Calculated properties

According to r2SCAN meta-GGA, the Li-vacancy pair (LiZn–VSe) in zinc-blende ZnSe (charge +1, C3v symmetry, local vibrational mode: the only one, 2-fold degenerate) (remark: the structure may be metastable in r2SCAN) has a fraction of the mode's kinetic energy localized on the defect's Li atom of 0.94. At the r2SCAN meta-GGA level, the F interstitial (Fᵢ) in bixbyite In₂O₃ in Ia3̄, no. 206 (charge -1, C3 symmetry, local vibrational mode: the 2nd highest of 2, mostly of atoms other than the defect's F, 2-fold degenerate, in a phonon gap) (remark: less sure, as it changed much in a smaller cell; may lie within the host's longitudinal optical band) shows a kinetic energy distribution (KED) fraction for the 3rd most contributing of 3 In atoms located 2.23 Å from the defect F of 0.02. According to r2SCAN meta-GGA, Ta on W's site next to interstitial H in 2H-WSe2 in P63/mmc (2H polytype, at the measured lattice, charge 0, C2v symmetry, local vibrational mode: the 3rd highest of 3) has a fraction of the mode's kinetic energy localized on the defect's H atom of 0.99 and a vibration angle of the defect's H atom with respect to the c-axis of 0 °. At the r2SCAN meta-GGA level, the B-Si pair (BGe–SiGe) in diamond-cubic Ge (at the measured lattice, charge -1, C3v symmetry, local vibrational mode: the 2nd highest of 4, 2-fold degenerate) shows a fraction of the mode's kinetic energy localized on the defect's B atom of 0.92 and a fraction of the mode's kinetic energy localized on the defect's Si atom of 0.02. At the r2SCAN meta-GGA level, the Ga-N pair (GaAl–NO) in α-Al₂O₃ (charge +4, C1 symmetry, local vibrational mode: the highest of 2) shows a fraction of the mode's kinetic energy localized on the defect's N atom of 0.59, a fractional contribution to the kinetic energy of the mode from one oxygen atom located 1.37 Å from the defect nitrogen of 0.28, a fractional contribution to the kinetic energy of the mode from one oxygen atom located 1.39 Å from the defect nitrogen of 0.08 and a vibration angle of the defect's N atom with respect to the c-axis of 24 °. According to r2SCAN meta-GGA, the B-P pair (BGa–PN) in hexagonal GaN (charge 0, Cs symmetry, local vibrational mode: the 4th highest of 7, mostly of atoms other than the defect's B, in a phonon gap) has a normalised kinetic energy distribution (KED) weight of the Ga atom contributing less to the mode out of 2 nearby of 0.03. According to r2SCAN meta-GGA, substitutional O on the As site (OAs) in zinc-blende AlAs in F4̄3m, no. 216 (charge +1, C3v symmetry, local vibrational mode: the 5th highest of 5, 2-fold degenerate, in a phonon gap) (remark: the structure may be metastable in r2SCAN) has a fraction of the mode's kinetic energy on an Al atom 1.94 Å from the defect's O (largest fraction among 3 such atoms) of 0.15, a mode kinetic energy fraction on Al at 1.94 Å from the defect O atom (2nd highest value among 3 such neighbors) of 0.15, a kinetic energy distribution (KED) fraction for the 3rd most contributing of 3 Al atoms located 1.94 Å from the defect O of 0.15, a fraction of the mode's kinetic energy localized on the defect's O atom of 0.12, a mode kinetic energy fraction on the top contributor of 3 nearby As atoms of 0.05 and a fraction of the mode's kinetic energy on a nearby As atom (2nd largest contribution among 3 such atoms) of 0.05. According to r2SCAN meta-GGA, the vacancy-H pair (V_In–Hᵢ) in CuAu-type GaInAs₂ (In and Ga in alternate (001) planes (the real alloy is mostly random), charge -2, Cs symmetry, local vibrational mode: the 3rd highest of 3, a bend or wag of H across its bond to As) has a fraction of the mode's kinetic energy localized on the defect's H atom of 0.96, a fractional contribution to the kinetic energy of the mode from one arsenic atom located 1.51 Å from the defect hydrogen of 0.02 and a vibration angle of the defect's H atom with respect to the c-axis of 33 °. At the r2SCAN meta-GGA level, interstitial F next to interstitial O in zinc-blende SiGe in F-43m (an ordered alloy, charge +1, Cs symmetry, local vibrational mode: the 3rd highest of 5, mainly a stretch of Ge-O) shows a fraction of the mode's kinetic energy localized on the defect's O atom of 0.57, a fraction of the mode's kinetic energy on a Si atom 1.61 Å from the defect's O atom of 0.28, a fraction of the mode's kinetic energy on a Ge atom 1.84 Å from the defect's O atom of 0.11, a fraction of the mode's kinetic energy localized on the defect's F atom of 0.02 and an angle between ⟨110⟩ and the displacement of the defect O atom of 6 °. According to r2SCAN meta-GGA, the Ta-H pair (Ta_Mo–Hᵢ) in 2H-MoS₂ (2H polytype, at the measured lattice, charge 0, C2v symmetry, local vibrational mode: the 4th highest of 4, mostly of atoms other than the defect's H, in a phonon gap) has a kinetic energy fraction of the mode localized on the larger contributor of the 2 Mo neighbors at 1.83 Å from the defect H of 0.20, a kinetic energy fraction of the mode localized on the smaller contributor of the 2 Mo neighbors at 1.83 Å from the defect H of 0.20 and a fraction of the mode's kinetic energy on a Ta atom 1.92 Å from the defect's H atom of 0.07. According to r2SCAN meta-GGA, the Al-Hf pair (AlLa–HfLa) in A-La₂O₃ (charge +1, C1 but nearly Cs symmetry, local vibrational mode: the 3rd highest of 5) has a fraction of the mode's kinetic energy localized on the defect's Al atom of 0.42, a fractional contribution to the mode's kinetic energy from the larger contributor of 2 oxygen atoms 1.81 Å from the defect's aluminum of 0.27, a mode kinetic energy fraction on O at 1.81 Å from the defect Al atom (lower value of 2 such neighbors) of 0.22 and a vibration angle of the defect's Al atom with respect to the c-axis of 89 °. According to r2SCAN meta-GGA, the Be-Si pair (BeGa–SiGa) in ZB GaAs (charge 0, Cs symmetry, local vibrational mode: the 4th highest of 6) has a fraction of the mode's kinetic energy localized on the defect's Si atom of 0.81, a fractional contribution to the kinetic energy of the mode from one arsenic atom located 2.34 Å from the defect beryllium of 0.10, a fractional contribution to the kinetic energy of the mode from one arsenic atom located 2.41 Å from the defect silicon of 0.05 and an angle between ⟨110⟩ and the displacement of the defect Si atom of 8 °.